First-principles data

[DFT-PBEsol] tetragonal (P42/nmc) ZrO2 with Sr on 3.12% of the cation sites and compensating vacancies on 1.56% of the O sites, clamped to the polar phase's (111) plane at -2% biaxial strain, in its own lowest orientation, one quasi-random Zr31SrO63 cell (remark: the same calculation in r2SCAN+rVV10 missed its lab check; the tetragonal cell has distorted in this method): energy referenced to the polar Pca21 film = -7.5 meV per formula unit
[r²SCAN+rVV10] clean (10-10)-oriented AlN surface, surface Al atom (bonded to 3 N, and to C of the adsorbate; 0.1 Å above the adsorbate-free surface's top heavy atom) beside intact adsorbed AlMe3, coverage 1.08 per nm² (remark: at best metastable, as a reacted form is lower): distance from Al to its nearest bonded N neighbour = 1.88 Å, maximum bond distance r_max(Al–N) = 1.89 Å, distance from surface Al to the bonded C atom of the adsorbate = 2.06 Å
[DFT-r2SCAN] monoclinic (P21/c) HfO2 with Ti on 6.25% of the cation sites, clamped to the polar phase's (111) plane at +2% biaxial strain, in its own lowest orientation, one quasi-random Hf30Ti2O64 cell (remark: not checked against measurements): shortest pseudocubic lattice parameter = 4.930 Å, intermediate pseudo-cubic cell parameter = 5.108 Å, longest cell edge in the pseudocubic setting = 5.291 Å
[CCSD(T)//ωB97X-D3(BJ)] the gas-phase protolysis Zn(C2H5)2 + N2H4 → Zn(NH2NH)(C2H5) + C2H6: ΔH of reaction at 298 K = -44.8 kJ mol⁻¹
[DFT-r2SCAN] vacant Ga site holding 2 added H near the interface between amorphous HfO2 and the amorphous InGa3Zn2O8 beneath it, 3.0 Å into the amorphous InGa3Zn2O8 from interface 1 (remark: one site in one model; includes a wider rearrangement of the stack; the passivant doesn't stay bonded at the defect; an unsure charge correction; not checked against measurements): interstitial-H binding energy (positive if bound) relative to 2 separate H_i 4.9 Å into amorphous InGa3Zn2O8, Fermi energy at the a-InGa3Zn2O8 gap center = 0.20 eV
[transition-state theory on r²SCAN+rVV10] non-crystalline SiO2 with 4.1 surface OH groups per square nanometer, tetrakis(ethylmethylamido)hafnium adsorbed on a full inhibitor layer of (dimethylamino)trimethylsilane (bound by SiMe3(NMe2) + H* → SiC3H9* + C2H7N; 2.8 per nm²), 1.45 nm² cell (remark: not checked against measurements; one patch of a glass that a learned potential made; the slab has a lower form; with estimated vibrations): log10 of the rate coefficient for molecular desorption in s⁻¹ at 150 °C = 12.9
[LAK + Boltzmann transport with a constant mean free path] PdAsS (space group #198), r2SCAN structure (remark: not checked against measurements): transverse orbital magnetoresistance ratio averaged over three axes for field times mean free path of 100 T nm = 2.2 %, transverse orbital magnetoresistance ratio averaged over three axes for field times mean free path of 1000 T nm = 63 %, orbital Δρ∥/ρ0 averaged over three axes at Bℓ = 100 T·nm = 0.69 %, orbital Δρ∥/ρ0 averaged over three axes at Bℓ = 1000 T·nm = 14 %
[PBE0-D3(BJ)//ωB97X-D3(BJ)] gas-phase dissociation MgHEt → MgEt + H (remark: not checked against measurements): BDE at 0 K = 2.72 eV